{"formula": "InGaZnO4 (amorphous, low density, 5.24 g/cm³)", "case": "O atom (bonded to 1 In and 2 Ga; 3.04 Å from the defect) at an O vacancy (charge +2; the missing O was bonded to 1 In and 2 Ga; nearest metals Ga at 1.9 Å, Ga at 2.0 Å, In at 2.6 Å, In at 3.0 Å and Zn at 3.5 Å)", "xc": "r²SCAN", "remark": "not checked against measurements; a learned potential made the glass; without the cell's charged background, about 0.2 eV higher per unit of positive charge; with the core hole its sign may differ", "initial-state ΔBE(O 1s) vs. the O mean in the defect-free film [eV]": 0.71, "initial-state oxygen 1s core-electron binding energy minus that of the same atom without the defect [eV]": 0.24}
{"formula": "amorphous InGaZnO_x (In/Ga/Zn molar ratio 1/1/2)", "case": "Zn atom (bonded to 4 O; 2.29 Å from the defect) at interstitial H (charge +1; as a hydroxyl; nearest metals Zn at 2.3 Å, Ga at 2.4 Å, Ga at 2.7 Å, Zn at 2.9 Å and Zn at 3.1 Å)", "xc": "LAK on r2SCAN geometries", "remark": "such values missed their lab check; a learned potential made the glass; includes a lasting rearrangement of the glass", "zinc-67 quadrupolar coupling C_Q [MHz]": -17.5}
{"formula": "rutile-type TiO2 with 2 substitutional Sc on the Ti sublattice and 1 vacancy on the O sublattice per 8-formula-unit cell", "case": "film orientation: (110), biaxial strain: -2%, configuration: lowest-energy found, space group: Imm2", "xc": "r2SCAN+rVV10", "remark": "not checked against measurements; for one orientation of the dopants", "O contribution to the valence band maximum": 0.99, "normalized projection of the CBM onto Ti atoms": 0.87, "normalized projection of the CBM onto O atoms": 0.10}
{"formula": "PtAl", "sg": "#198", "case": "unsupported (100) film with a thickness of 0.98 nm, made, 8-atomic-layer slab, Al/Pt termination on both sides, each cleaved 0.92 Å above the next Al/Pt layer, in-plane current along the less conductive <100> direction at 300 K", "xc": "r²SCAN", "remark": "not checked against measurements", "G_ball/W (ΔEF = -0.2 eV) [G₀/nm]": 4.78, "G_ball/W (ΔEF = -0.1 eV) [G₀/nm]": 5.19, "G_ball/W (ΔEF = +0.1 eV) [G₀/nm]": 5.36, "G_ball/W (ΔEF = +0.2 eV) [G₀/nm]": 5.07}